First-principles data

1. MgGeZn$_{2}$S$_{2}$O$_{2}$ (Pmm2): hybrid DFT (HSE06) (remark: doubtful: the cell and its end members may not have kept one structure) energy of mixing from MgGeZn2O4 and MgGeZn2S4 in the Pmm2 structure 51.97 meV/atom